First-principles data

Within Boltzmann equation in r2SCAN+rVV10, InAsTe3 (P21/m, #11) (remark: without scattering by electrons) is found to have a lattice thermal conductivity anisotropy κ_max/κ_min at room temperature (dispersion-corrected r2SCAN) of 3.38, a κ_lat along the lowest-conductivity axis (T = 300 K, BTE, r²SCAN) of 0.47 W m-1 K-1 and an orientation-averaged phonon thermal conductivity at room temperature from r²SCAN Boltzmann transport calculations of 1.11 W m-1 K-1. Within r2SCAN+rVV10, GdZnSi3 (I4mm, #107) is found to have a volumetric mass density of 5.69 g/cm³, an energy relative to competing phases of 259 meV atom⁻¹, an E_coh of 4.27 eV atom⁻¹ and a DOS at the Fermi level of 0.32 per eV per atom.